K$_2$BaSiO$_4$ (space group #31) was studied in r2SCAN, where its heat of formation equals -2.60 eV per atom. Th$_2$Co$_2$Al (space group #15) was studied in r2SCAN, where its heat of formation equals -0.27 eV per atom.